Simulation summary

## Nb1 Si8 Ta2 Ti1 (C222), -3.6% biaxial strain in the (010) plane
DFT (PBE) results
maximum first-shell Ti–neighbour separation r_max: 3.216 angstrom
strain perpendicular to the (010) plane: 2.418 %